First-principles data

Task: estimate the HISS result for an N dangling bond (backed by three Ga) with Se in place of the N near the interface of SiO2 on the polar faces of GaN (1.1 Å into the GaN from interface 2, the N face, (000-1), of GaN against SiO2) (remark: one site in one model; not checked against measurements).
Answer: passivation reaction energy (negative if exothermic) exchanging atoms with trigonal Se and N2 molecules (Fermi level at mid-gap of GaN) -0.72 eV